Calculated properties

According to r²SCAN, Sc<sub>2</sub>BaS<sub>4</sub> (space group Pnma) has a V<sub>zz</sub>(Ba) of 7.75 ×10²¹ V/m², an electric field gradient asymmetry η at the barium nucleus of 0.45, a magnitude of e²qQ/h at the Ba site of 44.2 MHz and a highest-frequency Ba NQR line of 22.8 MHz.